Computed values

crystal; method; remark; log10 of the forward rate constant in s⁻¹ (200 °C); log10 of the forward rate constant in s⁻¹ (300 °C); log10 of the forward rate constant in s⁻¹ (400 °C)
decomposition of surface-bound RhH(CO) to surface-bound Rh(CO) and hydrogen adatom on Rh(111); harmonic transition-state theory on RPBE//rev-vdW-DF2; a ligand is bound by another atom than usual; 13.0; 13.1; 13.1